First-principles data

SiH2(NHtBu)2 adsorbed on bare Pd(111), coverage 0.61 per nm², reacted: split into SiC8H20N2 (on Pd) and 2 × H (on Pd), 2 Si-H bonds opened by vdW-DF2 => min. d(Si–Pd), adsorbate Si to surface Pd 2.35 Å